First-principles data

DFT (PBEsol) gives Hf5NbAu2 (space group P-4m2) a volume of 19.2 Å³ per atom.

DFT (PBEsol) gives Cd2Zn3S3Se2 (space group R3m) (remark: doubtful) a mean electronic relative permittivity of 7.018 and a long-wavelength refractive index (mean over directions) of 2.649.